First-principles data

- AcBr2I (Cmcm), +2% uniaxial strain along [010]: HSE06 theoretical band gap 3.79 eV
- hafnium titanium selenide (HfTiSe4) (P2/m), +2% equibiaxial strain in (100), other strain components zero: HSE06+D3(BJ) theoretical band gap 0.33 eV
- LiHg2AlSe4 (I-4), +3% biaxial strain in the (110) plane: PBEsol theoretical band gap 0.69 eV
- intermetallic LiAu2ZnAl (P3m1), with the lattice vectors of MgAu2ZnAl: r²SCAN theoretical band gap 0.00 eV
- intermetallic Rh5Zn (P4/mmm), (001) in-plane biaxial strain of +2.4%: HSE06 theoretical band gap 0.00 eV
- Se2Si (P3_221): LDA theoretical band gap 1.32 eV; vs experimental value: Se2Si (phase not stated): band gap = 2.4 eV
- ZnInAsSe (R3m): DD-RSH-CAM theoretical band gap 1.12 eV
- magnesium cadmium zinc oxide (Mg3CdZn2O6) (P3m1): PBEsol theoretical band gap 0.58 eV
- tetragonal scheelite BiVO4 (I41/a): HSE06 theoretical band gap 3.41 eV
- cadmium mercury zinc telluride (CdHgZn2Te4) (I-4): HSE06 theoretical band gap 1.36 eV
- Zn4OTe3 (P-43m): HSE06 (remark: doubtful) theoretical band gap 0.30 eV
- CaGeO5Zr (C2/c): HSE06 theoretical band gap 5.67 eV